Simulation summary

r2SCAN+rVV10 run on Mg3ZnS4 [Pmn2_1, No. 31] finished: mass density = 2.55 g/cc, E_hull (compound itself excluded from the hull) = 48 meV atom⁻¹, energy of cohesion = 3.90 eV per atom
r2SCAN+rVV10 run on Sr2Bi2Te5 [P-3m1] (remark: without spin-orbit coupling) finished: computed electronic band gap = 0.9 eV
r2SCAN+rVV10 run on CdZnSeS [R3m, No. 160] finished: net magnetic moment μ = 0.0 μ_B/atom
DFT (r2SCAN) run on Fe3Ga2 [R-3m] finished: E_form = -0.1 eV per atom
DFT (r2SCAN) run on Li3Mg5PbBi3 [R3m, No. 160] finished: net magnetic moment μ = 0.0 μ_B/atom
hybrid DFT (HSE06) run on PbTi3O7 [P2_1/m, No. 11] finished: HSE06 Young's modulus = 190 GPa, shear modulus μ = 74 GPa, bulk modulus K at the HSE06 level = 149 GPa, polycrystalline Poisson's ratio = 0.287
DFT (r2SCAN) run on Tm2Mn12InSn11 [P-6m2, No. 187], (0001)-oriented surface finished: specific surface energy = 0.9 J m-2
r2SCAN+rVV10 run on BaICl [Pnma, No. 62] finished: mass density = 4.18 g/cc, E_hull (compound itself excluded from the hull) = 121 meV atom⁻¹, energy of cohesion = 4.16 eV per atom [experimental value: BaICl (Pnma): density 4.6 g/cm³ (Eu-doped)]